DFT results

Compound & Symmetry & Case & Method & Result \\
\hline
FePd₄Pt₄ & C2/m, monoclinic & - & DFT-HSE06 & calculated Eg 0.00 eV \\
Ni3AgCuGa3 & Pmm2 & +0.75% biaxial strain in the (100) plane & PET-MAD-S 1.6 (machine-learned potential) & V/N 13.1 Å³ per atom \\